Calculated properties

LDA run on fcc Sc finished: DOS near E_F (about ±0.2 eV) = 1.681 states/eV per atom, mean magnitude of the group velocity on the Fermi surface = 2.953 10⁵ m/s
LDA run on cubic Fe (space group Fm3̄m) (remark: doubtful) finished: DOS near E_F (about ±0.2 eV) = 1.630 states/eV per atom, mean magnitude of the group velocity on the Fermi surface = 3.774 10⁵ m/s
PBE run on cubic BaO₆PbS (space group F4̄3m) finished: DOS near E_F (about ±0.2 eV) = 1.323 states/eV per atom
PBE run on tetragonal AuZr₂ (space group I4/mmm), (100) slab, 8.3 Å film finished: DOS near E_F (about ±0.2 eV) = 1.041 states/eV per atom
AM05 run on trigonal Ge₂Sn (space group P3̄m1), (101̄1) slab, 7.0 Å film, hydrogen-capped finished: DOS near E_F (about ±0.2 eV) = 0.042 states/eV per atom
LDA run on monoclinic NbS₄Sn (space group C2/m), 2D form, 1 layer finished: DOS near E_F (about ±0.2 eV) = 0.459 states/eV per atom
r2SCAN+rVV10 run on tetragonal SiSnTe (space group P4/nmm), 2D form, 2 layers finished: DOS near E_F (about ±0.2 eV) = 0.417 states/eV per atom
r2SCAN+SOC run on IrGe (space group Pnma) finished: DOS near E_F (about ±0.2 eV) = 0.519 states/eV per atom